First-principles data

[hybrid DFT (HSE06)] zinc-blende GaAs (space group F-43m), O on As's site next to Se on As's site, charge +1, spin 1/2, about Cs symmetry, nucleus: As with 4 Ga at 2.43 to 2.46 Å, 6.32 Å from the atom with the most spin (remark: this charge is never the stable one; the isotropic part lacks core polarization; in a test radical the isotropic part was over 25% off the all-electron value): A_iso(⁷⁵As) = 17.4 MHz, ⁷⁵As anisotropic hyperfine constant b (A∥ = a + 2b) = 4.63 MHz